Calculated properties

The point defect Cr(Zn) in ZnO (charge +2, spin 1, about C3v symmetry, nucleus: Zn with 4 O at 1.94 to 2.11 Å, 3.27 Å from the atom with the most spin, mean of 9 alike) was studied in PBEsol on HSE06 geometries, where its C_Q(⁶⁷Zn) equals 23.4 MHz and its Voronoi atomic spin population ρ equals 0.005 electrons.

The Hf(In)-Vac(Ga) complex in InGaZnO₄ (space group P2/m, No. 10) (Ga and Zn ordered in rows, charge -1, spin 1/2, on the In site with 6 O at a mean 2.19 Å, about C1 symmetry, nucleus: Zn with 4 O at 1.95 to 2.00 Å, 1.96 Å from the atom with the most spin, the lower in isotropic coupling's size of 2 such) was studied in r2SCAN on HSE06 geometries, where its C_Q(⁶⁷Zn) equals 11.0 MHz and its Voronoi atomic spin population ρ equals 0.016 electrons.